Calculated properties

Na2ScCoO4 (P2/m) was studied in optB88-vdW (remark: doubtful: it includes the strain energy of another functional's geometry), where its formation energy equals -2.44 eV per atom.

Within MACE-MPA-0 (machine-learned potential), Rh3Co5 (Pmm2) is found to have a formation energy of 0.04 eV per atom.

Within PET-OMat-S (machine-learned potential), KAgTlAlS4 (I-4) is found to have a formation energy of -0.64 eV per atom.

Sn4PbSiN2 (P2/m) was studied in WC, where its formation energy equals 0.28 eV per atom.

Within SevenNet-0 (machine-learned potential), BaPbRu2O6 (P3m1) is found to have a formation energy of -1.40 eV per atom.

Within DFT (r2SCAN), TaNb2CN2 (P-3m1) is found to have a formation energy of -0.98 eV per atom.

La4Sc2O (I4/mmm) was studied in MACE-MPA-0 (machine-learned potential), where its formation energy equals -0.62 eV per atom.

YAgTe2 (P-3m1) was studied in DFT-PBEsol, where its formation energy equals -0.90 eV per atom.

CrV3C2N2 (P-6m2) was studied in DFT (r2SCAN), where its formation energy equals -0.58 eV per atom.

Within DFT (LDA), Ga2InPAs2 (P3m1) (remark: doubtful: it includes the strain energy of another functional's geometry) is found to have a formation energy of -0.28 eV per atom.

Within DFT-PBEsol, PdCo6Sn4 (P3m1) is found to have a formation energy of 0.01 eV per atom.

ScCo2Sn (Pm-3m) was studied in MACE-MPA-0 (machine-learned potential), where its formation energy equals -0.26 eV per atom.

Within PET-OMAD-S (machine-learned potential), Lu5Se4S (I4/mmm) is found to have a formation energy of -1.59 eV per atom.

Within MACE-MPA-0 (machine-learned potential), Pd5AuBi4 (Immm) is found to have a formation energy of -0.21 eV per atom.

Within DFT (r2SCAN), Zn2SnO4 (C2/m) is found to have a formation energy of -1.73 eV per atom.

Within DFT (r2SCAN), Mn2Co3Au3 (Pmmm) is found to have a formation energy of -0.08 eV per atom.

Within DFT-PBEsol, TiNiCu (Cmcm) is found to have a formation energy of -0.26 eV per atom.

Within DFT (r2SCAN), In2Al4As5Bi (P3m1) is found to have a formation energy of -0.39 eV per atom.

Within DFT-PBEsol, In5P2N2Sb (C2) is found to have a formation energy of 0.01 eV per atom.

Within DFT (r2SCAN), RbCoC4O4 (I-4) is found to have a formation energy of -0.91 eV per atom.

Tl2InBr4Cl (I4mm) was studied in DFT-PBEsol, where its formation energy equals -0.95 eV per atom.

Within DFT-PBEsol, Mg4HgO5 (I4/m) is found to have a formation energy of -2.21 eV per atom.

Within r2SCAN+D3(BJ), C16H10HgN4S4 (C2) (remark: doubtful: it includes the strain energy of another functional's geometry) is found to have a formation energy of 0.00 eV per atom.

Within DFT-PBEsol, HgS (R3m) is found to have a formation energy of -0.17 eV per atom. When HgS (α (cinnabar), P3121) is measured, the formation enthalpy is -58.2 kJ/mol (298 K).